Computed values

- lithium yttrium fluoride (P4/nbm), temperature: 100: Boltzmann equation in the hybrid HSE06 average lattice thermal conductivity at 100 K from the Boltzmann transport equation (HSE06) 38.28 W m-1 K-1, smallest principal value of the HSE06 BTE lattice thermal conductivity tensor at 100 K 23.30 W m-1 K-1, HSE06 Boltzmann-transport lattice thermal conductivity anisotropy (highest/lowest direction) at 100 K 1.96, mean frequency-normalised phonon linewidth at 100 K from HSE06 Boltzmann transport 0.50 %, proportion of lattice thermal conductivity due to interband phonon tunnelling at 100 K (Boltzmann transport, HSE06) 0.00 %
- CuBO3 (Pnma), temperature: 100: Boltzmann equation in the hybrid HSE06 average lattice thermal conductivity at 100 K from the Boltzmann transport equation (HSE06) 14.22 W m-1 K-1, smallest principal value of the HSE06 BTE lattice thermal conductivity tensor at 100 K 11.68 W m-1 K-1, HSE06 Boltzmann-transport lattice thermal conductivity anisotropy (highest/lowest direction) at 100 K 1.36, mean frequency-normalised phonon linewidth at 100 K from HSE06 Boltzmann transport 1.13 %, proportion of lattice thermal conductivity due to interband phonon tunnelling at 100 K (Boltzmann transport, HSE06) 0.67 %